Calculated properties

Compound & System & Theory & Remark & Result \\
\hline
clean TiN(100) & surface Ti atom (bonded to H and 5 N; 0.1 Å below the adsorbate-free surface's top heavy atom; one of 2 alike) beside intact adsorbed trisilylamine, 0.86 nm⁻² coverage & r2SCAN ΔSCF on r2SCAN+rVV10 geometries & its lab check passed, but had no case like this; at best metastable, as a reacted form is lower & Ti 2p3/2 CLS relative to the substrate component 0.08 eV; initial-state contribution to the Ti 2p3/2 core-level shift relative to the substrate peak 0.16 eV; final-state component of the Ti 2p3/2 CLS (referenced to the substrate line) -0.08 eV \\
clean C54-TiSi2(001) & surface Ti atom (bonded to H and 8 Si, and to As of the adsorbate; level with the adsorbate-free surface's top heavy atom) beside reacted AsH3 (split into AsH2 (on Si and Ti) and H (on Si and Ti)), 0.64 nm⁻² coverage & RPBE ΔSCF on r2SCAN+rVV10 geometries & its lab check passed, but had no case like this; the thin slab distorts; the surface is metastable, as it has a lower form; other products may be lower & Ti 2p3/2 CLS relative to the substrate component 0.53 eV \\